Simulation summary

* CuAcTeO₆ (P312, #149): r²SCAN total magnetic moment per atom 0.22 μB/atom
* Al₄Ga₄TeSe₃S₄ (P3m1, #156): rev-vdW-DF2 hole effective mass m_h* harmonically averaged over directions 0.423 m_0, formation energy referenced to the P3m1 phases of GaAlTeS and GaAlSeS 1.347 meV atom⁻¹
* InGeO3 (P-31m), Pb substituting for Ge, 1 in 6: r²SCAN a-axis lattice constant 5.378 Å, lattice constant c 6.097 Å, average of the 3 shortest interatomic distances from the doping site 2.101 Å, change in cell volume per atom 4.226 %
* In₂CoSc₃ (P4/mmm, #123), neutral Co vacancy, 24 atoms per supercell: PBEsol+DMFT largest paramagnetic-state d-shell local moment at long times 0.652 μB, maximum instantaneous local moment of a d shell 1.522 μB
* Al₂Pd₅Y (I4/mmm, #139), (100) surface, film 4.1 angstroms in thickness: GGA-PBEsol (remark: doubtful) mean density of states in a window of roughly ±0.2 eV centred on E_F 0.578 states/eV per atom
* TlAgFr₂I₆ (Fm-3m, #225), Sn atom occupying a Tl lattice site, 1 in every 4 substituted: r²SCAN (remark: doubtful) ΔE_sub -0.92 eV
* BaMg2Bi2 (I4/mmm), (101) surface, 8.8 Å film: AM05 conduction band minimum below the vacuum level 3.17 eV
* L21 AlCu₂Sc, Ta atom occupying a Sc lattice site, 1 in every 8 substituted: GGA-PBEsol ΔE_sub 1.09 eV
* CuAu₃ (Pm-3m, #221), Cd atom occupying an Au lattice site, 1 in every 24 substituted: PET-MAD-S 1.6 (machine-learned potential) ΔE_sub -0.27 eV
* Al₂Zn₂Ca (I4/mmm, #139): r²SCAN C33 118.1 GPa, C44 48.10 GPa, VRH Poisson's ratio 0.230, longitudinal sound velocity v_l (polycrystalline) 5.737 km s⁻¹, aggregate shear-wave velocity V_S 3.397 km s⁻¹, Θ_D (elastic) 419.9 K
* HfSc₂BaO₆ (Pmc2₁, #26), neutral Sc on the Ba site, 40-atom supercell, elemental reference states: r²SCAN defect formation energy 0.50 eV
* Zr₇As₄ (P-1, #2), neutral As vacancy (site 3 of 4), 44 atoms per supercell: HSE12s mean density of states in a window of roughly ±0.4 eV centred on E_F 0.572 states/eV per atom
* AgPd₆Sb (P4/mmm, #123), neutral O interstitial, 32 atoms per supercell: GGA-PBEsol mean density of states in a window of roughly ±0.4 eV centred on E_F 0.732 states/eV per atom
* Cs₂SiH₆ (Fm-3m, #225), neutral Cs vacancy, 36 atoms per supercell: mBEEF net μ_spin per cell 0.999 μB, largest single-site spin moment (m_max) 0.021 μB
* cubic ZnKF₃: HSE06@PBE calculated width of the largest electronic gap close to E_F 6.293 eV, calculated energy separation between the highest filled and lowest empty states 6.293 eV
* AlPt₃Mg₂ (Cmmm, #65), (010) surface, film 18.5 angstroms in thickness: HSE mean density of states in a window of roughly ±0.2 eV centred on E_F 0.261 states/eV per atom
* AlB2-type YSi₂, Ru atom occupying a Si lattice site, 1 in every 16 substituted: WC mean density of states in a window of roughly ±0.4 eV centred on E_F 0.425 states/eV per atom
* In₃BiTe₆ (P2₁/m, #11), 2D slab, 1-layer slab: LDA ionization potential (IP) 4.68 eV
* Sn₄CdTe₅ (I4, #79): MACE-MPA-0 (machine-learned potential) cell volume per atom 32.0 Å3/atom
* 2H-NbS₂, Sc atom occupying a Nb lattice site, 25% Sc substitution: PBEsol+DMFT largest paramagnetic-state d-shell local moment at long times 0.283 μB, maximum instantaneous local moment of a d shell 1.696 μB
* PbFe₂Ba₃O₉ (P-3m1, #164): GGA-PBEsol total magnetic moment per atom 0.51 μB/atom
* Y₄PSe₂S (P2/m, #10), As atom occupying a P lattice site, 1 in every 4 substituted: GGA-PBEsol mean density of states in a window of roughly ±0.4 eV centred on E_F 0.376 states/eV per atom
* SnPbLi₂S₂Se₂ (C2, #5), As atom occupying a S lattice site, 1 in every 8 substituted: HSE a-axis lattice constant 10.83 Å, cell length b 6.862 Å, lattice constant c 6.758 Å, average of the 3 shortest interatomic distances from the doping site 2.661 Å, change in cell volume per atom 1.543 %
* Zn₂Ir₂B (P4/mbm, #127), neutral Zn vacancy, 40-atom supercell, elemental reference states: r2SCAN+SOC defect formation energy 1.11 eV
* InYb (Pm-3m, #221): LDA mean density of states in a window of roughly ±0.4 eV centred on E_F 4.772 states/eV per atom
* Bi₅Sb₃S₁₂ (Pm, #6): r2SCAN+D3(BJ) cell volume per atom 24.8 Å3/atom
* MoV₂Se₆ (C2/m, #12): HISS (remark: doubtful) mean density of states in a window of roughly ±0.2 eV centred on E_F 0.148 states/eV per atom
* D024 Pt₃Ti (P6₃/mmc, #194), Pb atom occupying a Pt lattice site (site 1 of 2), 1 in every 24 substituted: r²SCAN mean density of states in a window of roughly ±0.4 eV centred on E_F 0.606 states/eV per atom
* NbMoO4 (I-4m2), neutral Nb vacancy, 30-atom cell, from the pure elements: WC (remark: doubtful: it includes the strain energy of another functional's geometry) defect formation energy 4.57 eV
* Mg₄As₃P₅ (P1, #1): GGA-PBEsol ε_s 10.2
* GeRhTe₃, 2D slab: r²SCAN conduction band minimum below the vacuum level 4.31 eV
* Sr₃SiCl₂ (Immm, #71), (100) surface, film 12.2 angstroms in thickness: HISS conduction band minimum below the vacuum level 1.96 eV